Simulation summary

1. cubic yttrium(III) oxide in Ia-3, #206, zinc atom occupying an yttrium lattice site, charge +2, spin 3/2, on the Y site with 6 O at a mean 2.28 Å, about C3 symmetry, nucleus: Y with 6 O at 2.21 to 2.36 Å, 2.31 Å from the atom with the most spin, mean of 3 alike: DD-PBE0 on HSE06 geometries (remark: a lower, rearranged state exists; the ground state is unsure; the isotropic part lacks core polarization) isotropic ⁸⁹Y hyperfine coupling a 2.33 MHz, axial ⁸⁹Y hyperfine coupling b (A∥ = a + 2b) -0.05 MHz
2. hafnium dioxide in Pca2_1, #29, complex formed by an yttrium atom occupying a hafnium lattice site and an yttrium atom occupying a hafnium lattice site, charge -1, spin 1/2, about C1 symmetry, nucleus: Y with 7 O at 2.19 to 2.33 Å, part of the defect, 3.86 Å from the atom with the most spin: DD-PBE0 on HSE06 geometries (remark: this charge is never the stable one; the electron may be partly the host's own; the isotropic part lacks core polarization) isotropic ⁸⁹Y hyperfine coupling a 0.49 MHz, axial ⁸⁹Y hyperfine coupling b (A∥ = a + 2b) -0.04 MHz